Calculated properties

formula	space group	case	method	result	experimental value
Y₂GaInN₄	I4̄m2, #119	-	MS2	volume 13.0 Å³/atom	-
Mo₄Se₇Te	Pm, #6	-	r2SCAN+rVV10	hole mass (harmonic mean over directions) 0.949 m_e	-
NbSSe	-	nanosheet, uniaxial strain of -0.75% in the sheet plane, transverse to the shortest primitive vector	GGA-PBE	mean distance to the nearest neighbour 2.520 Å; height between the outermost atoms 3.237 Å; shortest distance from Nb to its first shell of neighbours 2.472 Å; longest distance from Nb to its first shell of neighbours 2.624 Å; transverse strain in the plane 0.281 %	-
HfTiO4	P-4m2	at 10 GPa	PBE0	calculated band gap 4.65 eV	HfTiO4 (orthorhombic, Pbcn): optical gap = 3.42 eV (film, annealed, indirect allowed transition, XPS Hf:Ti 0.38:0.62, optical absorption)
Cd₂SeTe	R3m, #160	+3% (0001) biaxial strain	PET-OMat-S+D3(BJ) (machine-learned potential)	volume 32.7 Å³/atom	-
InGaAs₂	P3m1, #156	under biaxial strain of +1.6% in the (0001) plane, other dimensions fixed	r2SCAN meta-GGA	energy relative to the unstrained cell 6.028 meV/atom; mean in-plane stress, positive in tension 2.263 GPa	-
InGa2P3	Imm2	-	GGA-PBEsol	calculated band gap 1.21 eV	-
HfMoN2	P-6m2	-3% uniaxial strain along [1-100]	GGA-PBE	mean transverse strain 0.732 %	-